DFT results

- uncovered Pt(111) substrate, one impact of a neutral 6.8 eV Xe atom, polar angle of incidence 45°, impact parameters of 1.09 Å and 1.00 Å with respect to two first-layer Pt atoms, surface temperature 0 K: r2SCAN molecular dynamics (remark: not checked against measurements; one trajectory, not a mean) final translational energy E_f of scattered Xe 3.59 eV, fraction of incident energy retained by the reflected Xe 52.8 %, polar exit angle θ_f of scattered Xe, measured from the normal 55 degrees, lab-frame scattering angle of reflected Xe w.r.t. its incident direction 82 degrees